F6GeLiTl [F-43m, #216]
functional: PET-MAD-S 1.6 (machine-learned potential)
lowest zone-center optical phonon frequency (negative if imaginary): 90.96 cm⁻¹

AlKSeTe [I2_12_12_1, #24]
functional: DFT-r2SCAN
mean atomic volume: 32.7 Å³ per atom